formula & system & theory & result \\
\hline
saddle point for the gas-phase SiH$_{3}$I + AlH$_{3}$ → SiH$_{4}$ + AlH$_{2}$I ligand-exchange reaction & along the singlet reaction coordinate & ωB97X-D3(BJ) & r(Si–I) for the bond being broken 2.73 Å; Mayer bond order for the Si-I bond being cleaved 0.66; r(Al–H) for the bond being broken 1.67 Å; Mayer bond order for the Al-H bond being cleaved 0.46; r(Si–H) for the bond being formed 1.71 Å; MBO(Si···H) for the bond being formed 0.45 \\
gas-phase adduct of MoI$_{4}$ with Si$_{2}$H$_{6}$ preceding the silylation step that forms Mo(SiH$_{3}$)I$_{3}$ and SiH$_{3}$I & S = 1 & ωB97X-D3(BJ) & Si-I internuclear distance for the bond formed in going from reactants to products 3.90 Å; Si-I Mayer bond order (bond formed by the reaction) 0.02 \\